First-principles data

K3NaTl2Cl6 (space group C2/m, no. 12) by HSE → theoretical minimum direct band gap 4.81 eV, theoretical band gap with SOC 4.61 eV, theoretical lowest direct bandgap including spin-orbit interaction 4.62 eV
CsNpBr6 (space group R-3m) by r²SCAN+U → magnetic moment per atom 0.0 μB per atom